Calculated properties

[optB88-vdW//rev-vdW-DF2] CH3CHC* ⟶ CH2CHC* + H* dissociation on the mixed Ru/Si-terminated (110) facet of RuSi (CsCl type) (remark: not checked against measurements): reaction energy for separately adsorbed reactants and products = 0.46 eV
[RPBE//rev-vdW-DF2] chlorine-assisted abstraction BH3* + Cl* → BH2* + HCl* on Mo(110) precovered with 5.3 Cl per nm², supercell area of 1.12 nm² (remark: not checked against measurements; the layer rearranges into a higher form than its reference, and a lower one may exist; an adsorbed state may be short-lived): reaction energy for separately adsorbed reactants and products = 1.35 eV
[optB88-vdW//r2SCAN+rVV10] amorphous SiO2 with 4.1 OH per nm², reaction [C4H9O3P]H* + Ru(EtCp)2 → [C4H9O3P]Ru(EtCp)* + EtCpH (Ru(EtCp)2 = bis(ethylcyclopentadienyl)ruthenium) at a full inhibitor layer of butylphosphonic acid (bound by BuPO3H2 + OH* → PC4H10O3* + H2O; 3.4 per nm²), 1.45 nm² cell (remark: not checked against measurements; one patch of a glass that a learned potential made; the slab has a lower form): E(adsorbed products) − E(separated reactants) = 0.43 eV
[RPBE//rev-vdW-DF2] the reaction [CH3][N]1[Si]2[N]([CH3])[C]12[CH3]* → cyclo[C(CH3)N(CH3)SiN(CH3)]* on Ir(111) (remark: not checked against measurements): reaction energy for separately adsorbed reactants and products = 1.43 eV
[rev-vdW-DF2//r2SCAN+rVV10] fluorinated monoclinic ZrO2(-111), with 18.0 F per nm², etch step HBr(g) → Br (on 1 Zr) + H (on 1 O) (HBr splitting its H-Br bond, starting over Zr and O), 1.33 nm² cell (remark: not checked against measurements; a surface atom is also pulled from its site; the surface is metastable, as it has a lower form): reaction energy ΔEr (product relative to isolated reactants) = 0.81 eV
[HSE06-D3(BJ)//r2SCAN+rVV10 with a ωB97M-V cluster correction] otherwise H-terminated Si0.25Ge0.75(001)-(2×1), reaction Cl* + H* → HCl(g) (recombinative desorption) at the two atoms of one dimer (Si-Cl and Si-H), 2.51 nm² supercell (remark: not checked against measurements; one random arrangement of the alloy): ΔE_rxn (separated products) = 3.09 eV, energy change of reaction up to the adsorbed products = 2.86 eV, E_des of the gaseous product = 0.23 eV
[RPBE//rev-vdW-DF2] reaction Ti(CH3CH(CH3)O)3(NH3)* → Ti(CH3CH(CH3)OH)(CH3CH(CH3)O)2(NH2)* on N/Ti-terminated TiN(100) (remark: this method puts whole depositions too far uphill): reaction energy for separately adsorbed reactants and products = 0.35 eV
[ωB97M-V//r2SCAN+rVV10] a-Ta2O5 slab with 4.7 surface OH per nm², reaction [C2H5O]* + Hf(NMe2)4 → NMe2* + [C2H5O]Hf(NMe2)3 (Hf(NMe2)4 = tetrakis(dimethylamido)hafnium) at a full inhibitor layer of ethanol (bound by EtOH + OH* → C2H5O* + H2O; 4.7 per nm²), surface cell area 1.27 nm² (remark: not checked against measurements; in the adsorbed product the ligand only bridges to the surface; one patch of a glass that a learned potential made; the slab has a lower form): E(adsorbed products) − E(separated reactants) = -1.72 eV
[RPBE//rev-vdW-DF2] MoNCl2* → MoCl2* + N* on the Mo/N-terminated β-Mo2N(001) surface (remark: this method puts whole depositions too far uphill): reaction energy for separately adsorbed reactants and products = 0.11 eV
[RPBE//rev-vdW-DF2] Nb(CH3)Cl2(a) → NbCl2(a) + CH3(a) at the Si-terminated NbSi2(10-12) surface (remark: this method puts whole depositions too far uphill; the surface itself rearranges): reaction energy for separately adsorbed reactants and products = -0.10 eV
[optB88-vdW//r2SCAN+rVV10] amorphous MoO3 with 4.1 OH/nm² (model of the native oxide on Mo), reaction OH* + aniline → NHPh* + H2O, surface cell area 1.46 nm² (remark: not checked against measurements; one patch of a glass that a learned potential made): energy of the separated products relative to the separated reactants = -0.19 eV
[rev-vdW-DF2] CH2NH(a) → CHNH(a) + H(a) on NiSi(111)-Ni/Si (remark: not checked against measurements): reaction energy for separately adsorbed reactants and products = 0.11 eV
[r2SCAN+rVV10//rev-vdW-DF2] the reaction Rh(acac)2* → Rh(acac)* + acac* on Si-terminated MnP-type RhSi(011) (axes b < a < c), acac: acetylacetonate (remark: this method puts whole depositions too far uphill): reaction energy for separately adsorbed reactants and products = -0.89 eV
[HSE06-D3(BJ)//r2SCAN+rVV10] Si0.5Ge0.5(100)-(2×1), with one Cl on each dimer atom, etch step (*Si)SiCl3 → *SiCl + SiCl2(g) (SiCl2 leaving; once the site has reacted with 2 Cl2), 1.22 nm² supercell (remark: not checked against measurements; includes the strain of a crowded layer; one random arrangement of the alloy): reaction energy to separated products at the most favorable site found = 0.87 eV, ΔE to the adsorbed final state, prior to desorption = 0.58 eV
[optB88-vdW//rev-vdW-DF2] reaction Co(iPr-amd)* + H* → Co* + HiPr-amd* on Co(0001), HiPr-amd: N,N'-diisopropylacetamidine, iPr-amd: N,N'-diisopropylacetamidinate (remark: this method puts whole depositions too far uphill): reaction energy for separately adsorbed reactants and products = 0.50 eV
[optB88-vdW//r2SCAN+rVV10] amorphous Al2O3 with 7.2 OH per nm², reaction [C6H6N]* + Mo(cht)(CO)3 → [C6H6N]Mo(cht)(CO)2* + CO (Mo(cht)(CO)3 = tricarbonyl(cycloheptatriene)molybdenum) at a full inhibitor layer of aniline (bound by aniline + OH* → C6H6N* + H2O; 4.5 per nm²), less one molecule per cell,, 1.11 nm² cell (remark: not checked against measurements; one patch of a glass that a learned potential made; the slab has a lower form): energy of the separated products relative to the separated reactants = 0.93 eV
[HSE06-D3(BJ)//r2SCAN+rVV10] amorphous Si3N4 film surface with NH2 and NH site densities of 4.3 and 4.3 nm⁻², respectively, reaction N-H* + WOCl4 → N-WOCl3* + HCl, surface cell area 1.16 nm² (remark: not checked against measurements; its edge-sharing tetrahedra may be unusually reactive; one patch of a glass that a learned potential made; the slab has a lower form): E(adsorbed products) − E(separated reactants) = -1.03 eV, energy of the separated products relative to the separated reactants = -0.71 eV, annealed-surface reaction energy, separated reactants to separated products = -0.88 eV, product desorption energy = 0.32 eV
[RPBE//rev-vdW-DF2] the reaction cyclo[CH(SiI2)CHCHCHCH]* → cyclo[CH(SiI)CHCHCHCH]* + I* on Ni-terminated δ-Ni2Si(100) (axes b < a < c) (remark: not checked against measurements): reaction energy for separately adsorbed reactants and products = -0.33 eV
[r2SCAN on r2SCAN+rVV10 geometries] amorphous SiO2 with one OH group per six Si atoms (Si36O75H6 model), reaction Si-OH + NH3 → Si-NH2 + H2O of one molecule with one Si-OH bond, lowest obtained in a survey of bonds of the same type (remark: the same calculation in r2SCAN+rVV10 missed its lab check on reaction energies; the glass is a bond-switching model): reaction energy E_rxn (w.r.t. the isolated molecule and bare glass, by-product outgassed, negative if downhill) = 0.46 eV
[PBE0-D3(BJ) on r2SCAN+rVV10 geometries] InGaZnO4 (amorphous), reaction In-O + H2O → In-OH + H-O of one molecule with one In-O bond, at one 2.27 Å bond picked as typical, with the attacked In bonded to 6 O, and the leaving O to 2 Ga, 1 Zn and 1 In at angles of 95°, 96° and 96° to the bond (remark: the same calculation in r2SCAN+rVV10 missed its lab check on reaction energies; a learned potential made the glass; other bonds change too; the search is unsure in glasses with a metal; the attacked bond doesn't fully break): reaction energy relative to the gas-phase molecule and the pristine glass (negative = exothermic) = 0.82 eV
[rev-vdW-DF2 on r2SCAN+rVV10 geometries] organosilicate glass (SiCOH) with CH3/Si = 2/3 (Si27C18O45H54 model), reaction Si-CH3 + NH3 → Si-NH2 + CH4 of one molecule with one Si-CH3 bond, for one representative 1.83 Å Si–C bond, attacked Si coordinated by 3 O and 1 C, leaving C by 3 H and 1 Si, at 108°, 111° and 113° to the breaking bond (remark: the same calculation in r2SCAN+rVV10 missed its lab check on reaction energies; the glass is a bond-switching model): reaction energy E_rxn (w.r.t. the isolated molecule and bare glass, by-product outgassed, negative if downhill) = -0.73 eV
[RPBE//r2SCAN+rVV10] Si(111) terminated with one H per outermost Si atom, etch step F2(g) → F (on a further H) + F (on a further Si), with the surface's Si-H parted, which frees HF (the first reaction of F2 near the Si-Si back bond of (*Si)3SiF), 1.15 nm² supercell (remark: not checked against measurements): ΔE from the separated reactants to the product = -6.18 eV
[r2SCAN+rVV10//rev-vdW-DF2] CNC(CH3)(O)NC* → CH3C(O)NC* + CN* on Rh(111) (remark: not checked against measurements; the slab's lower magnetic state isn't used): reaction energy for separately adsorbed reactants and products = -0.98 eV
[RPBE//rev-vdW-DF2] SiBr3CH3* → SiBr3* + CH3* on Si-terminated C54-TiSi2(111) (remark: not checked against measurements): reaction energy for separately adsorbed reactants and products = 0.12 eV
[optB88-vdW//rev-vdW-DF2] the reaction Ru(CH2CHCH2)2(cod)* + O* → Ru(CH2CHCH2)2* + cyclo[CH(O)CH2CH2CHCHCH2CH2CH]* on Ru(0001), cod: 1,5-cyclooctadiene (remark: this method puts whole depositions too far uphill): reaction energy for separately adsorbed reactants and products = -1.12 eV
[r2SCAN+rVV10//rev-vdW-DF2] the reaction Ta(CH3C(CH2)CH3)Br4* → TaBr4* + CH3C(CH2)CH3* on Al-terminated Al3Ta(110) (remark: this method puts whole depositions too far uphill): reaction energy for separately adsorbed reactants and products = -0.84 eV
[optB88-vdW//r2SCAN+rVV10] pristine W(110), reaction HfCl4 → HfCl3* + Cl* at a full inhibitor layer of methanethiol (bound by MeSH → CH3S* + ½ H2; 8.1 per nm²), less one molecule per cell,, surface cell area 1.48 nm² (remark: not checked against measurements; a product has no bond to the surface, and might desorb; other bonds change too; the inhibitors move aside, over an unknown barrier; the reference layer relaxed to a lower form): E(adsorbed products) − E(separated reactants) = -0.61 eV
[rev-vdW-DF2] reaction Rh(acac)* → Rh(CH3C(O)CC(CH3)O)* + H* on Al/Rh-terminated RhAl(110), acac: acetylacetonate (remark: this method puts whole depositions too far uphill): reaction energy for separately adsorbed reactants and products = 0.01 eV
[optB88-vdW//rev-vdW-DF2] surface reaction B2_ads → 2 B_ads at the Al/Ni-terminated (110) surface of NiAl (remark: not checked against measurements; the surface itself rearranges): reaction energy for separately adsorbed reactants and products = 0.02 eV
[rev-vdW-DF2 on r2SCAN+rVV10 geometries] organosilicate glass (SiCOH) with CH3/Si = 1/3 (Si30C10O55H30 model), reaction Si-O + HCl → Si-Cl + H-O of one molecule with one Si-O bond, one representative site, d(Si–O) = 1.62 Å, ∠Si–O–Si = 137°, attacked Si bound to 4 O, leaving O to 2 Si (remark: the same calculation in r2SCAN+rVV10 missed its lab check on reaction energies; the glass is a bond-switching model): reaction energy relative to the gas-phase molecule and the pristine glass (negative = exothermic) = 1.15 eV
[r2SCAN+rVV10//rev-vdW-DF2] reaction Hf(N(CH3)2)(NH3)* → Hf(N(CH3)2)(NH2)* + H* on Hf/N-terminated HfN(100) (remark: this method puts whole depositions too far uphill; the program warned about an electronic state): reaction energy for separately adsorbed reactants and products = -2.05 eV
[r2SCAN+rVV10] Ta(110) at a terrace loading of 3.3 Cl/nm², etch step *TaO + *Cl → TaOCl(g) (the Ta is an adatom, and takes Cl from the terrace), 1.23 nm² supercell (remark: not checked against measurements): ΔE to the adsorbed final state, prior to desorption = 0.31 eV, E(adsorbed product, lowest form found) − E(reactant state) = -0.11 eV